Simulation summary

Calculations on a short-circuited Pt(001)/BaTiO$_{3}$(001)/Pt(001) capacitor with a tetragonal P4mm film (17 cation planes thick, ending in BaO, fcc Pt strained to fit the film, abrupt single-domain model, with Ca in place of all the outermost cations at its top interface, polarized away from the top interface, reached by spontaneous reversal from the opposite polarity, at the interface that the polarization points toward) with r2SCAN+rVV10 (remark: not checked against measurements) yield an areal density of Ba(film)–Pt(electrode) contacts of 31.8 per nm², a minimum Ba(film)–Pt(electrode) interatomic distance d$_{min}$ of 3.15 Å and an average Ba(film)–Pt(electrode) contact distance of 3.98 Å.
With r2SCAN+rVV10, we obtain for a short-circuited Pt(001)/PbTiO$_{3}$(001)/Pt(001) capacitor with a tetragonal P4mm film (17 cation planes thick, ending in PbO, fcc Pt strained to fit the film, abrupt single-domain model, with Ba in place of all the outermost cations at its top interface, polarized toward the top interface, at the interface that the polarization points toward) (remark: not checked against measurements) an areal density of Ba(film)–Pt(electrode) contacts of 33.2 per nm², a minimum Ba(film)–Pt(electrode) interatomic distance d$_{min}$ of 3.01 Å and an average Ba(film)–Pt(electrode) contact distance of 3.84 Å.